Simulation summary

CuCoS$_{4}$ (P2/m, monoclinic) was studied in DFT-r2SCAN, where its absorption cross section per unit volume of a small sphere in water from 400 to 700 nm equals 13 μm²/μm³ and its absorption cross section per unit volume of a small sphere in water from 700 to 1350 nm equals 16 μm²/μm³.
Within r2SCAN+rVV10, La$_{2}$MgCBi (P4/mmm, tetragonal) is found to have an absorption cross section per unit volume of a small sphere in water from 400 to 700 nm of 12 μm²/μm³ and an absorption cross section per unit volume of a small sphere in water from 700 to 1350 nm of 7.6 μm²/μm³.